Computed values

Q: What does PBEsol give for Lu4CS3 [I4/mmm]?
A: The E_form is -1.66 eV per atom.

Q: What does PBEsol give for the La-Ag-Au-In compound LaAg₂Au₂In [Imm2]?
A: The E_form is -0.42 eV per atom.

Q: What does HSE06 give for Sc₂AuZnSi₂ (scandium gold zinc silicide) [P-6m2] (remark: doubtful: it relaxed to a cell whose proportions differ from the given one's by over 8%)?
A: The E_form is -0.62 eV per atom.

Task: estimate the rSCAN result for ordered CdSn₀.₅Si₀.₅Bi₂ [I-4] (remark: doubtful: it includes the strain energy of another functional's geometry).
Answer: E_form 0.13 eV per atom

Q: What does r2SCAN+D3(BJ)-ATM give for Ca₃Lu₄O₉ (calcium lutetium oxide) [R32]?
A: The E_form is -3.56 eV per atom.

Task: estimate the MS-PBEl result for the Ag-Cu-Zn-Al compound AgCuZnAl [P4mm].
Answer: E_form -0.15 eV per atom

Task: estimate the MACE-MPA-0 (machine-learned potential) result for the Co-Zn-Sn-Pb compound Co₆Zn₃Sn₂Pb [Immm].
Answer: E_form 0.08 eV per atom

Task: estimate the PBEsol result for the Y-Ti-Pt compound YTiPt [P4/nmm].
Answer: E_form -0.82 eV per atom

Task: estimate the r2SCAN result for In₅Al₂Sb₇ (indium aluminum antimonide) [I-4m2].
Answer: E_form -0.24 eV per atom

Q: What does LDA give for ZrMoN [P4/nmm]?
A: The E_form is -1.44 eV per atom.

Task: estimate the RPA@r2SCAN result for Pt2AuIn [P4/mmm].
Answer: E_form -0.38 eV per atom

Task: estimate the HSE06 result for ordered LaW₂Si₀.₅Ge₁.₅C [I4mm].
Answer: E_form -0.37 eV per atom